Simulation summary

1. H-elimination step cyclo[C(CHCH)CH(O)CHCHCHCH]* → cyclo[C(CHC)CH(O)CHCHCHCH]* + H* on an Ru(10-11) slab: harmonic transition-state theory on r2SCAN+rVV10//rev-vdW-DF2 (remark: the same calculation in rev-vdW-DF2 missed its lab check on barriers) log10 of the forward rate constant in s⁻¹ (200 °C) 9.5, log10 of the forward rate constant in s⁻¹ (300 °C) 10.2, log10 of the forward rate constant in s⁻¹ (400 °C) 10.7, log10 of the backward rate constant in s⁻¹ (300 °C, per site at unit coverages) 5.0
2. the reaction Mo((CH3)3CN)2Cl2* → Mo(CH3C(CH2)(CH3)N)((CH3)3CN)Cl2* + H* on Mo(110): harmonic transition-state theory on RPBE//rev-vdW-DF2 (remark: it probably has a faster way to split) log10 of the forward rate constant in s⁻¹ (200 °C) 5.3, log10 of the forward rate constant in s⁻¹ (300 °C) 6.6, log10 of the forward rate constant in s⁻¹ (400 °C) 7.6, log10 of the backward rate constant in s⁻¹ (300 °C, per site at unit coverages) 5.7, log10 of the reaction probability per collision from the gas (300 °C) 0.0